Computed values

When the 197Au Mössbauer spectrum of BaSrAuIn (Amm2) is calculated with DFT (r2SCAN), the quadrupole splitting (Au) is 3.91 mm/s, the field gradient Vzz (Au) is 33.6 ×10²¹ V/m² and the field gradient's asymmetry (Au) is 0.78.

We ran r2SCAN with HSE06 band edges on Dy on InGaP2(110) (remark: this method failed a lab check: a barrier's change between two contacts on one III–V crystal; this method failed a lab check: a barrier's change between two nitrides or other such compounds on Si or Ge; 4f levels left out) and found that its electron barrier is 1.10 eV and its hole barrier is 0.64 eV.

We ran hybrid DFT (HSE06) on a Ta vacancy in Ta2PdS6 (C2/m) (remark: further charges may be stable) and found that its transition level above valence band (+1/-1) is 0.15 eV and its transition level below conduction band (+1/-1) is 0.15 eV.

We ran hybrid DFT (HSE06) on N on O's site next to Sr on Zr's site in monoclinic ZrO2 (P21/c) and found that its net spin moment (charge +3) is 0 μB, its net spin moment (charge +2) is 1 μB, its net spin moment (charge -1) is 0 μB and its net spin moment (charge -3) is 0 μB.

When AuScAs2O7 (C2) is calculated with DFT (r2SCAN), the field gradient Vzz (Au) is -24.7 ×10²¹ V/m², the field gradient's asymmetry (Au) is 0.17, the quadrupole coupling size (Au) is 327 MHz and the highest NQR line (Au) is 164 MHz.

When Cs8Au3Br4 (C2/m) is calculated with r2SCAN+rVV10 shifted to the HSE06 gap, the calculated onset above band gap is 0.16 eV and the efficiency of an ideal solar cell 0.5 μm thick by direct absorption is 7.7 %.

When Cs3Ho3US8 (R-3m) is calculated with r2SCAN+rVV10 (remark: 4f levels left out), the formation energy with spin-orbit coupling is -2.104 eV/atom.

We ran DFT (r2SCAN) on ZrRuPtIn (I-4m2) and found that its quadrupole coupling size (Ru) is 13.3 MHz, its highest NQR line (Ru) is 4.00 MHz, its field gradient Vzz (Pt) is 8.93 ×10²¹ V/m² and its field gradient's asymmetry (Pt) is 0.00.

When Hf2FeAu (P4/mmm) is calculated with DFT (r2SCAN), the mean spins by Hirshfeld partitioning (Fe) is 1.71 μB.

We ran r2SCAN + SOC on Cr3Si (Pm-3n) and found that its magnetic anisotropy constant is 0.070 MJ/m³ and its magnetic anisotropy energy is 0.0067 meV per magnetic atom.

When a vanadium atom occupying a Sr lattice site in BaSr4Au2O8 (I4/mmm) is calculated with r2SCAN with HSE06 band edges, the classical barrier to nonradiative capture (hole capture at charge 0) is 0.50 eV.

When Mg2MnPd4Sb (R-3m) is calculated with r2SCAN + SOC, the magnetic anisotropy constant is -0.21 MJ/m³ and the magnetic anisotropy energy is -0.17 meV per magnetic atom.